monoclinic ZrO2(001) hydroxylated to 7.5 bridged OH groups/nm², surface Zr atom (bonded to 7 O; 1.5 Å below the surface's top heavy atom; one of 4 alike) | r2SCAN+rVV10 | shortest bond length Zr-O 2.02 Å | longest bond length Zr-O 2.29 Å